First-principles data

r2SCAN+rVV10 run on Mg2TaN3 in Cc finished: E_f = -1.4 eV/atom
r²SCAN run on PmInTe2 in R-3m finished: E_f = -1.2 eV/atom